DFT results

## wurtzite aluminum nitride [P6_3mc], Sb at the Al position
HSE06 results
shortest Sb–N bond length, q = -2: 2.14 Å
off-center distance of the Sb dopant, charge state -2: 0.40 Å